compound	method	remark	result
non-crystalline Ta–Hf–La–Nb–O (14.9 at.% Ta, 8.1 at.% Hf, 4.7 at.% La, 3.4 at.% Nb and 68.9 at.% O)	r²SCAN+rVV10	a learned potential made the glass	mass density ρm 7.596 g/cm³; Young's modulus 100 GPa; average cation coordination 6.20; mean bond length 2.113 Å; ΔE_form -3.30 eV atom⁻¹
non-crystalline La–Hf–Ta–O (17.7 at.% La, 12.4 at.% Hf, 5.3 at.% Ta and 64.6 at.% O)	r²SCAN with HSE06's shift	a learned potential made the glass	theoretical Tauc optical gap 5.16 eV; real part of the refractive index at 633 nm 2.071
non-crystalline Bi–Pb–Nb–O (27.8 at.% Bi, 10.2 at.% Pb, 2.9 at.% Nb and 59.1 at.% O)	r²SCAN with HSE06's shift	a learned potential made the glass	theoretical Tauc optical gap 2.91 eV; real part of the refractive index at 633 nm 2.323
non-crystalline Ta–Si–Al–O (14.4 at.% Ta, 10.6 at.% Si, 7.1 at.% Al and 67.9 at.% O)	a learned potential	-	ρ_mass 4.526 g/cm³; number density of atoms 65.08 atoms/nm³; mean coordination of the cations 4.595